hcp Ru in P63/mmc, (10-11) surface, 8.2 Å film by GGA-PBEsol -> work function 5.08 eV [measured: Ru (hcp, P63/mmc): work function = 4.52 eV (photoelectric)]
PtPdCu2, thin (110)-oriented layer, about 8 Å thick, with Au for the outermost Cu by r2SCAN meta-GGA -> work function 5.41 eV
Sb4Se3Te3, Si substituting for Sb (site 2 of 4) in a sheet, 1 in 8 by GGA-PBEsol (remark: doubtful) -> work function 4.87 eV
TiVRhGa (1 1 0) surface in F-43m, #216, 10.8 Å film by DFT-LDA -> work function 4.68 eV